Computed values

1. AgInS2 [Pna21]: DD-r2SCANH with spin-orbit coupling theoretical energy gap 1.97 eV; vs expt.: band gap 1.96 eV (orthorhombic, single crystal)
2. spinel Y2CdSe4: r2SCAN+rVV10 energy to release solid Se 1.43 eV per Se atom, mass of selenium liberated in step 1 relative to initial sample mass 13.0 %
3. CsCl-type caesium bromide: HSEsol magnetic moment per atom 0.00 μB/atom
4. BeB2O4 [P2/c]: r2SCAN+rVV10 ΔEf -2.67 eV per atom
5. Cs3AuO3 [C2/m]: HSE06 theoretical direct gap Eg^dir 3.13 eV, crystallographic density Dx 6.14 g/cm³, energy above the convex hull of competing phases 27 meV/atom
6. Tl2PdI5Cl [Pc]: r2SCAN+rVV10 average volume per atom 33.8 A^3/atom
7. Sc2FeAlSi [C2/m]: r2SCAN average volume per atom 17.6 A^3/atom
8. Mg3Sc2Si3O12 [P21/c]: r2SCAN ΔEf -3.26 eV per atom
9. La2Sm3CuBi3 [P63/mcm]: r2SCAN average volume per atom 29.4 A^3/atom
10. Rb2CdI4 [P21/m]: r2SCAN+rVV10 ΔEf -1.29 eV per atom
11. ZrNb2O6 [P42/mnm]: PBE shear modulus μ 82 GPa, elastic modulus (E) 218 GPa
12. Zr2IBr3 [Pm]: HSE06 theoretical direct gap Eg^dir 0.64 eV